When the (010) Pb$_5$SSe$_3$Te surface (Cm, #8) (8.7 Å thick film) is calculated with DFT-PBEsol, the CBM depth below vacuum is 3.71 eV.
We ran HSE12s on the (11-20) Ta$_2$VO$_6$ surface (P-31m, #162) (5.2 Å thick film) and found that its CBM depth below vacuum is 3.88 eV.
We ran DFT-PBEsol on the (010) Sr$_4$SbBr$_5$ surface (C2/m, #12) (6.9 Å thick film) and found that its CBM depth below vacuum is 2.92 eV.
We ran HISS on the (11-20) RbCoBiCl$_6$ surface (P312, #149) (13.4 Å thick film) and found that its CBM depth below vacuum is 3.16 eV.
When a sheet of Sn3S3Se2Te (Cm) (1 layer) is calculated with HSE06+D3 (remark: doubtful), the CBM depth below vacuum is 5.29 eV.
We ran r2SCAN+D3(BJ) on a sheet of CdSn$_5$O$_6$ (Pm, #6) (1-layer slab) (remark: doubtful) and found that its CBM depth below vacuum is 3.27 eV.
We ran hybrid DFT (HSE06) on the (010) surface of Ga3AlP3As (Pmm2) (9.7 Å film) and found that its CBM depth below vacuum is 4.21 eV.
We ran DFT (LDA) on a sheet of In$_7$GaSe$_8$ (Cm, #8) (1-layer slab) (remark: doubtful) and found that its CBM depth below vacuum is 4.58 eV.
When the (100) AgVF$_6$ surface (C2/m, #12) (11.8 Å thick film) is calculated with DFT-PBEsol, the CBM depth below vacuum is 6.42 eV.
When the (010) surface of Zn3S2Te (Imm2) (11.9 Å film) is calculated with MS1, the CBM depth below vacuum is 3.49 eV.
When the (010) Pb$_3$SnSe$_2$Te$_2$ surface (Cm, #8) (8.8 Å thick film) is calculated with HISS, the CBM depth below vacuum is 3.60 eV.
When the (100) layered antiperovskite Na$_4$OI$_2$ surface (11.6 Å thick film) is calculated with r2SCAN+D4, the CBM depth below vacuum is 1.87 eV.
We ran DFT-PBEsol on the (010) strontium sulphite surface (P2$_1$/m, #11) (7.9 Å thick film) and found that its CBM depth below vacuum is 1.77 eV.
We ran r2SCAN+SOC on the (001) indium(II) bromide surface (Pnna, #52) (15.5 Å thick film) and found that its CBM depth below vacuum is 3.82 eV.
When the (010) HfSn$_2$SiO$_8$ surface (Immm, #71) (9.8 Å thick film) is calculated with rMS-RPBEl, the CBM depth below vacuum is 4.99 eV.
We ran HSE06+D3 on a sheet of SnTeS$_4$ (C2/m, #12) (2 ML) and found that its CBM depth below vacuum is 4.88 eV.